Simulation summary

We ran r2SCAN+rVV10 with HSE06 band edges on N on S's site in Ba2GeSb4S10 (P42/mbc) (site 16i at 0.02 0.15 0.35, in the growth that favours it most) (remark: further charges may be stable) and found that its ΔE_f(q = +1) with the Fermi energy at the VBM is 2.70 eV and its ΔE_f(q = -1) with the Fermi energy at the VBM is 3.41 eV.